Relaxed structures from a DFT study of the aqueous cleavage of the Ge-O bond of Ge(GeH3)2(OH)-OGeH3 (a cluster model of germanium's native oxide) by H2O2 (keeping its O-O bond); 3 further explicit waters

They can include metastable forms and fragments. Learned potentials proposed many of the starting structures.

The reactants' complex (4 Ge, 18 H and 7 O atoms, singlet), relaxed in B3LYP-D4 in a continuum of water:
29
pbc="F F F"
O 0.874 1.041 -1.209
Ge 1.351 -0.323 -0.094
Ge 2.412 0.708 1.853
Ge 2.399 -2.12 -1.383
O -0.321 -0.925 0.397
Ge -0.638 -2.304 1.56
O -1.703 -1.17 -1.924
O -1.421 0.11 -2.526
O -3.199 1.623 -1.259
O -1.861 1.317 1.08
O 0.049 3.181 0.276
H 0.116 0.76 -1.775
H 3.36 -0.304 2.52
H 3.21 1.946 1.402
H 1.313 1.125 2.847
H 1.549 -2.4 -2.636
H 2.471 -3.387 -0.511
H 3.821 -1.702 -1.8
H 0.578 -2.389 2.495
H -1.927 -1.905 2.289
H -0.808 -3.569 0.706
H -1.224 -1.117 -1.051
H -2.133 0.697 -2.128
H -4.08 1.223 -1.201
H -2.8 1.516 -0.353
H -1.208 2.038 0.932
H -1.349 0.499 0.884
H 0.412 2.463 -0.303
H 0.756 3.37 0.911

The products' complex (4 Ge, 18 H and 7 O atoms, singlet), relaxed in B3LYP-D4 in a continuum of water:
29
pbc="F F F"
O -0.651 -0.388 -1.004
Ge -1.361 -0.737 0.635
Ge -0.195 -2.64 1.648
Ge -3.778 -0.491 0.378
O 1.953 0.313 -0.642
Ge 3.27 -0.526 -1.588
O -1.214 1.941 1.322
O -0.724 0.64 1.735
O 1.987 0.439 2.072
O 0.52 2.697 -0.602
O -1.443 1.81 -2.383
H -0.12 2.553 -1.336
H 1.23 -2.695 1.069
H -0.139 -2.459 3.175
H -0.95 -3.935 1.303
H -4.335 -1.777 -0.256
H -4.396 -0.284 1.771
H -4.076 0.715 -0.527
H 4.599 0.18 -1.276
H 2.831 -0.344 -3.046
H 3.288 -2.001 -1.156
H -0.536 2.23 0.642
H -1.231 0.948 -1.94
H 2.129 -0.407 2.523
H 1.006 0.554 2.053
H 1.127 1.926 -0.674
H 2.084 0.271 0.341
H 0.324 -0.216 -0.927
H -1.201 1.684 -3.312

An intermediate (4 Ge, 18 H and 7 O atoms, singlet), relaxed in B3LYP-D4 in a continuum of water:
29
pbc="F F F"
O 0.031 -0.708 -1.946
Ge 0.851 -0.389 -0.199
Ge 3.186 0.022 -0.798
Ge 0.039 -2.617 0.469
O -0.044 1.281 -0.07
Ge 0.102 2.675 -1.244
O 1.083 -0.103 1.838
O 1.4 1.277 2.187
O -1.386 -0.338 2.831
O -2.608 -0.74 -1.451
O -2.344 0.693 0.674
H 0.267 -0.047 -2.614
H 4.097 -0.924 0.011
H 3.587 1.477 -0.478
H 3.423 -0.23 -2.301
H 0.537 -3.038 1.867
H -1.5 -2.697 0.465
H 0.571 -3.644 -0.555
H -1.325 2.968 -1.727
H 0.7 3.835 -0.434
H 1.028 2.219 -2.382
H -2.848 -1.671 -1.323
H 0.848 1.749 1.524
H -0.43 -0.294 2.523
H -1.553 -1.274 3.018
H -1.637 -0.753 -1.705
H -2.566 0.038 -0.079
H -1.395 1.049 0.37
H -2.113 0.183 1.53

An intermediate (4 Ge, 18 H and 7 O atoms, singlet), relaxed in B3LYP-D4 in a continuum of water:
29
pbc="F F F"
O -0.001 -0.092 -1.514
Ge -0.478 0.167 0.38
Ge -2.916 0.075 0.567
Ge 1.414 0.777 1.816
O -0.187 -1.754 0.558
Ge -0.452 -2.736 2.045
O -1.449 2.399 -1.248
O -0.491 2.123 -0.191
O 1.772 3.237 -1.031
O -0.143 -2.704 -1.867
O 2.311 0.845 -2.128
H -0.057 -1.05 -1.813
H -3.51 1.423 1.015
H -3.297 -1.013 1.59
H -3.512 -0.318 -0.8
H 1.363 -0.079 3.097
H 1.426 2.268 2.199
H 2.71 0.44 1.052
H -0.985 -1.822 3.164
H -1.477 -3.832 1.692
H 0.904 -3.354 2.441
H -1.121 1.85 -1.985
H 2.995 0.385 -1.617
H 0.918 2.865 -0.663
H 2.305 3.459 -0.253
H -1.02 -3.01 -2.145
H -0.206 -2.565 -0.875
H 0.932 0.26 -1.762
H 2.252 1.756 -1.727

A reactant or product on its own (3 Ge, 8 H and 3 O atoms, singlet), relaxed in B3LYP-D4 in a continuum of water:
14
pbc="F F F"
O 0.652 2.128 -1.546
O 0.822 0.685 -1.527
Ge 0.211 -0.009 0.098
O 1.44 0.569 1.318
Ge 0.419 -2.414 -0.316
Ge -1.86 1.138 0.7
H 1.531 2.447 -1.272
H 2.27 0.068 1.256
H -0.031 -3.158 0.953
H -0.484 -2.799 -1.499
H 1.886 -2.749 -0.632
H -2.625 0.265 1.709
H -2.702 1.326 -0.573
H -1.53 2.502 1.33
